HSE06 ΔSCF on r2SCAN+rVV10 geometries gives a surface Hf atom (bonded to 6 O and N, and to F of the adsorbate; 1.4 Å below the adsorbate-free surface's top heavy atom) beside reacted XeF2 (split into Xe (with no bond to the surface) and 2 × F (on Hf)) on aminated monoclinic HfO2(001) with 3.8 × 10¹⁴ cm⁻² bridging NH2 and 3.8 × 10¹⁴ cm⁻² bridging OH (adsorption density 0.95 nm⁻²) (remark: its lab check passed, but had no case like this; the surface is metastable, as it has a lower form; other products may be lower; less sure for a transition metal in a compound) a core-level Hf 4f7/2 binding-energy shift (relative to the substrate's own line) of 0.22 eV.